Task: estimate the PBEsol result for Ti$_{4}$VN$_{5}$ (Immm, orthorhombic).
Answer: volume 9.1 Å³/atom